Computed values

When B12 Ta5 Ti1 (P6/mmm) is calculated with r2SCAN, the density is 11.08 g/cm³, the energy above competing phases is 38 meV/atom, the cohesive energy is 7.37 eV/atom and the states at Fermi level is 0.28 per eV per atom.
When Ag2 Rb1 Ta1 Te4 (Pna2$_{1}$) is calculated with r2SCAN, the density is 5.72 g/cm³, the energy above competing phases is -1 meV/atom and the cohesive energy is 3.47 eV/atom.